First-principles data

With r2SCAN+rVV10, we obtain for RbPaSe2S [P4/mmm, #123] an electron effective mass m_n* (density of states) of 6.1 m₀, a conduction band effective density of states N_c at 300 K of 3.8e+20 cm^-3, a gap to the next-higher conduction band of 0.00 eV, a hole effective mass m_h* of 0.48 m₀, a valence band DOS mass of 1.1 m₀ and a N_v at 300 K of 3e+19 cm^-3.

With DFT-r2SCAN, we obtain for Hf2ZnGa [P4/mmm, #123] a Zn NQCC (absolute value) of 13.8 MHz, a frequency of the uppermost Zn NQR line of 4.13 MHz, a principal component of the electric field gradient at the gallium site of -5.80 ×10²¹ V/m², a η of the EFG at Ga of 0.00, a Ga NQCC (absolute value) of 24.0 MHz and a frequency of the uppermost Ga NQR line of 12.0 MHz.

With r2SCAN shifted to the HSE06 gap, we obtain for K2Pd(CO3)2 [C2/m, #12] a principal index of refraction at λ = 589 nm with vibration direction 10° from c of 1.63, a n (λ = 589 nm, E nearly ⊥ bc) of 1.68 and a real part of the refractive index for E ∥ b at 589 nm of 1.87.

With DFT-r2SCAN, we obtain for Sr10Si10O [Immm, #71] a single-crystal elastic constant C44 of 31.4 GPa, a single-crystal elastic constant C55 of 33.5 GPa and a single-crystal elastic constant C66 of 39.6 GPa.

With DFT-r2SCAN, we obtain for RuPt4 [I4/m, #87] an absorptive part of the interband relative permittivity at 0.5 eV of 276, an absorptive part of the interband relative permittivity at 0.75 eV of 189, an absorptive part of the interband relative permittivity at 1 eV of 92, an absorptive part of the interband relative permittivity at 1.25 eV of 58, an absorptive part of the interband relative permittivity at 1.5 eV of 42 and an absorptive part of the interband relative permittivity at 2 eV of 27.

Calculations on MgFeRh2 [P4/mmm] with DFT-r2SCAN yield an absorptive part of the interband relative permittivity at 0.5 eV of 10, an absorptive part of the interband relative permittivity at 0.75 eV of 12, an absorptive part of the interband relative permittivity at 1 eV of 15, an absorptive part of the interband relative permittivity at 1.25 eV of 25, an absorptive part of the interband relative permittivity at 1.5 eV of 30 and an absorptive part of the interband relative permittivity at 2 eV of 32.

Calculations on Ba2Ta3WO12 [R-3m, #166] with r2SCAN+U yield an average Bader volume of Ba of 29.7 Å^3, an average Bader volume of Ta of 8.9 Å^3, an average Bader volume of W of 9.6 Å^3 and an average Bader volume of O of 15.1 Å^3.

Calculations on LaScNi2As2 [P-3m1, #164] with DFT-HSE06 yield a theoretical band gap E_g of 0.00 eV.